{"formula": "hydroxylated hexagonal La2O3(0001), with 10.0 OH per nm²", "case": "surface O atom (bonded to H and 2 La, and to Ta of the adsorbate; 0.1 Å above the adsorbate-free surface's top heavy atom) beside the adsorbed product of the step O-Ta(NtBu)(NEt2)2* + H2O → O-Ta(NtBu)(NEt2)(OH)* + HNEt2 (earlier: Ta(NtBu)(NEt2)3 binds at O-H and loses NEt2 as HNEt2), coverage 0.83 per nm²", "xc": "r²SCAN ΔSCF on r²SCAN+rVV10 geometries", "remark": "its lab check passed, but had no case like this; one of several forms of this termination; the surface is metastable, as it has a lower form; the substrate's O line converged slowly; the product may have lower forms", "initial-state component of the O 1s binding energy shift with respect to the substrate line [eV]": 1.43}